the surface reaction RhCl(CO)2* + Zn* ⟶ Rh(CO)2* + ZnCl* on the Rh(111) slab was studied in r²SCAN+rVV10//rev-vdW-DF2 (remark: the same calculation in rev-vdW-DF2 missed its lab check; close to its periodic image, so may depend on the cell's size; a lower path, on which other bonds change too, may exist; the slab's lower magnetic state isn't used), where its E_TS − E_IS, with the reactants adsorbed separately as the initial state equals 0.55 eV.

Within r²SCAN+rVV10//rev-vdW-DF2, the surface reaction CH3* + O* ⟶ CH2* + OH* on the Ru(0001) slab (remark: the same calculation in rev-vdW-DF2 missed its lab check) is found to have an E_TS − E_IS, with the reactants adsorbed separately as the initial state of 1.58 eV.

the reaction MoH2Cp2* + O* → MoH2(cyclo[CCHCHCHCH])(Cp)* + OH* on Mo(111) was studied in optB88-vdW//rev-vdW-DF2 (remark: the same calculation in rev-vdW-DF2 missed its lab check), where its E_TS − E_IS, with the reactants adsorbed separately as the initial state equals 0.80 eV.

the surface reaction IrCl3* + H* ⟶ IrCl2* + HCl* on the Ir(111) slab was studied in rev-vdW-DF2 (remark: this method missed its lab check; only an estimate, as no saddle converged), where its E_TS − E_IS, with the reactants adsorbed separately as the initial state equals 1.01 eV.